DFT results

Formula; Space group; System; Method; Remark; Result
scandium carbodiimide (Sc2(CN2)3); R-3c; at a temperature of 300 K; DFT-r2SCAN; -; c-axis κph within one 100 nm crystallite 6.4 W/mK
Ir1 Mg3; P63cm; -; DFT-r2SCAN; -; "iridium electric field gradient (Vzz) -4.41 ×10²¹ V/m²; quadrupole asymmetry parameter for iridium 0.49; Ir NQCC (absolute value) 87.1 MHz; highest nuclear quadrupole resonance frequency of iridium 45.2 MHz"
thallium(I) orthoborate (Tl3BO3); P63/m; at a temperature of 300 K; DFT-r2SCAN; -; frequency ω at which the normalized cumulative κL reaches 90% 132 cm-1
Mn1 Ni1 S1 Te1; R3m; -; r2SCAN+rVV10; -; "square root of the per-axis mean-square displacement (MSD) of Ni at 0 K 0.045 Å; square root of the per-axis mean-square displacement (MSD) of Mn at 0 K 0.051 Å; square root of the per-axis mean-square displacement (MSD) of Te at 0 K 0.040 Å; square root of the per-axis mean-square displacement (MSD) of S at 0 K 0.055 Å"
Li8Nb2O9; P-1; Ti on Nb's site, site 2i at 0.14 0.12 0.86, in the growth that favours it most; r2SCAN with HSE06 band edges; further charges may be stable; "defect formation energy at the valence band maximum (q = 0) 1.34 eV; defect formation energy at the valence band maximum (q = -1) 2.40 eV"
Fe4 Pd5 Rh2; C2/m; -; r2SCAN + spin-orbit coupling; -; "orbital magnetic moment of rhodium with spins along the b axis 0.063 Bohr magnetons; orbital moment μL of Rh for spins parallel to [0.58 0 1] 0.067 Bohr magnetons"
NaLi3U2S6; C2/m; -; DFT-r2SCAN; -; "energy of cohesion 4.53 eV/atom; mass density 4.73 g/cm^3"
Hf4Fe2In5; P2/m; -; DFT-r2SCAN; -; "T_Curie 263 K; spin wave stiffness parameter Dsw 704 meV Å²; exchange stiffness constant Aex 2.3 pJ/m"